{"compound": "SrBiNbO6", "space_group": "P-31c", "method": "r2SCAN shifted to the HSE06 gap", "refractive index at 589 nm (across c)": 2.27, "refractive index at 589 nm (along c)": 2.00}
{"compound": "Sr2AgPbCl8", "space_group": "P-1", "method": "r2SCAN+rVV10 shifted to the HSE06 gap", "calculated onset above band gap [eV]": 0.07, "onset of direct absorption at 10 per μm [eV]": 2.36, "direct absorption at 589 nm [per μm]": 1.3, "efficiency of an ideal solar cell 0.5 μm thick by direct absorption [%]": 18.5}
{"compound": "Ti3Se2S4", "space_group": "P3m1", "method": "r2SCAN+rVV10", "volume [Å³/atom]": 20.2}
{"compound": "SnAl2Sc5", "space_group": "I4/mcm", "method": "r2SCAN", "states at the Fermi level per eV per atom of its element (Sc 3d)": 0.77, "states at the Fermi level per eV per atom of its element (Al 3p)": 0.26, "states at the Fermi level per eV per atom of its element (Sn 5s)": 0.001, "states at the Fermi level per eV per atom of its element (Sn 5p)": 0.076}